Calculated properties

HSE03 run on NiYGe2(100) surface (space group Cmcm), 8.1 Å film (remark: doubtful: it includes the strain energy of another functional's geometry) finished: surface energy γ = 1.34 J m-2
OFR2 run on Ge2SeTe (space group Pmc21) finished: computed band gap = 0.65 eV
r2SCAN+rVV10 run on Pt2Mo (space group Cmcm), neutral interstitial oxygen, 36-atom cell, Pt-rich finished: defect formation enthalpy ΔHf = 1.32 eV
vdW-DF3-opt2 run on Au8Al (space group C2/m), (100) surface, 17.6 Å film (remark: doubtful: it includes the strain energy of another functional's geometry) finished: surface energy γ = 1.22 J m-2
r2SCAN run on Co2Fe9Mn (space group P4/mmm), neutral vacancy on the iron sublattice (site 4 of 4), 24-atom cell, from the pure elements finished: defect formation enthalpy ΔHf = 3.07 eV
HSE06 run on Ge5Si7 (space group Pmm2), B substituting for Si (site 3 of 7), 1 in 28 (remark: doubtful: the cell isn't fully relaxed) finished: computed widest gap in the density of states around EF = 0.809 eV, computed electronic gap between occupied and empty levels = 0.000 eV
r2SCAN run on Cd3Zn2S3Te2 (space group Cm), (010) surface, 4.2 Å film finished: computed band gap = 2.66 eV
PBEsol run on CuMgPI (space group Pmm2), neutral vacancy on the phosphorus sublattice, 32-atom cell finished: D(E) averaged from about 0.4 eV below to about 0.4 eV above EF = 0.250 states/eV per atom
r2SCAN run on Pb4CaS5 (space group Immm), neutral vacancy on the lead sublattice (site 1 of 2), 30-atom cell finished: average displacement of first-nearest-neighbor atoms away from the defect site = 0.102 Å, maximum host-atom displacement = 0.165 Å
WC run on TaNi2Al3 (space group P4/mmm) finished: D(E) averaged from about 0.2 eV below to about 0.2 eV above EF = 0.390 states/eV per atom
HSE06 run on Zn4CaGe3 (space group P4/mmm) finished: D(E) averaged from about 0.4 eV below to about 0.4 eV above EF = 0.142 states/eV per atom
HSE06 run on IrMoRe2Ta4 (space group Pmmm) finished: D(E) averaged from about 0.4 eV below to about 0.4 eV above EF = 0.280 states/eV per atom, VRH shear modulus G = 151.3 GPa, VRH Young's modulus = 386.9 GPa, highest Γ-point phonon frequency of the simulation cell = 260.2 1/cm, VRH Poisson's ratio = 0.279, polycrystalline longitudinal sound velocity = 5.271 km s⁻¹
HSE06 run on SrSiVBiO8 (space group P3) finished: computed band gap = 3.19 eV
PBEsol run on NiCo(11-20) surface (space group P-6m2), 6.1 Å film finished: magnetic moment = 1.27 Bohr magnetons per atom
r2SCAN run on TiS2I2 (space group P-1), sheet, 2 layers finished: ionization potential (IP) = 6.08 eV
HSE06 run on Au2Cu3InSn6 (space group P-3m1), neutral Cu-on-Sn antisite (site 1 of 3), 36-atom cell finished: D(E) averaged from about 0.4 eV below to about 0.4 eV above EF = 0.326 states/eV per atom
PBEsol run on CeCoGeH, (100) film, about 10 Å thick, with Sm for the outermost Ce finished: thickness t measured between outermost atomic centres = 8.174 Å, distance from a substituent to the closest unsubstituted atom of the slab = 2.305 Å
HSE06 run on V5Ge (space group Cmmm) (remark: doubtful: it includes the strain energy of another functional's geometry) finished: E_form = -0.29 eV atom⁻¹
PBEsol run on ZnNi2Se4 (space group I41/amd), In substituting for Zn, 1 in 4 finished: ΔE_sub = 0.32 eV
HSE06 run on Al8Ga3InY4 (space group I4/mmm) finished: volume = 19.6 Å³ per atom
r2SCAN run on Ga7InP7As (space group Cm), neutral arsenic-on-phosphorus antisite defect (site 3 of 4), 32-atom cell finished: computed widest gap in the density of states around EF = 1.683 eV, computed electronic gap between occupied and empty levels = 1.683 eV
r2SCAN run on CuNi2Mo (space group P4/mmm) finished: computed band gap = 0.00 eV
PBEsol run on ZrCu2S3, sheet finished: ionization potential (IP) = 5.27 eV
PBEsol+DMFT run on Au12Mo2Cr (space group I4/m) finished: maximum long-time d-shell magnetic moment in the paramagnetic phase = 4.476 Bohr magnetons, highest instantaneous on-site magnetic moment of the d electrons = 4.538 Bohr magnetons
PBEsol run on InZn3Ag4Sr2 (space group C222), copper dopant on a zinc site (8-fold site), 1 in 9 finished: D(E) averaged from about 0.4 eV below to about 0.4 eV above EF = 0.470 states/eV per atom
SevenNet-0+D3(BJ) (machine-learned potential) run on Sn3CdO4 (space group P21/m), fluorine dopant on an oxygen site (site 1 of 4), 1 in 16 (remark: doubtful: it relaxed to a cell whose proportions differ from the given one's by over 8%) finished: ΔE_sub = -1.43 eV
PBEsol run on bismuth metasilicate (space group Cmc21) finished: volume = 13.8 Å³ per atom
PET-MAD-S 1.6 (machine-learned potential) run on Zn2SnSb2 (space group I4cm) finished: c44 = 23.12 GPa, VRH Poisson's ratio = 0.304, polycrystalline longitudinal sound velocity = 3.560 km s⁻¹, aggregate shear-wave velocity VS = 1.889 km s⁻¹, Debye temperature (elastic) = 213.2 K
HLE17 run on Pt2W (space group Immm), magnesium dopant on a tungsten site, 1 in 9 finished: D(E) averaged from about 0.4 eV below to about 0.4 eV above EF = 0.591 states/eV per atom
r2SCAN+SOC run on SnSrS2F (space group P4/nmm), neutral sulfur-on-tin antisite defect, 40-atom cell, from the pure elements (remark: doubtful) finished: defect formation enthalpy ΔHf = 1.76 eV
HSEsol run on NaCl-type plutonium bismuthide (remark: not the ground state) finished: magnetic moment = 2.58 Bohr magnetons per atom
PET-MAD-S 1.6 (machine-learned potential) run on InRb2Br5 (space group P4/mmm) finished: volume = 38.7 Å³ per atom